| Formula | Symmetry | System | Method | Remark | Highest zone-center phonon frequency [cm⁻¹] | observed |
|---|---|---|---|---|---|---|
| monoclinic InSe | C2/m | +1.5% uniaxial strain along [010] | PET-OMAD-S+D3(BJ) (machine-learned potential) | without LO-TO splitting | 220 | unstrained InSe (γ (3R), R3m): highest zone-centre phonon 225 cm⁻¹ (single crystal, A1 nonpolar mode, Raman scattering) |